At the DFT (r2SCAN) level, YScAl2O6 (space group R32) shows a calculated energy band gap of 4.62 eV.
At the LAK level, Ta12SnGeSi2 (space group Fm-3) shows a calculated energy band gap of 0.00 eV.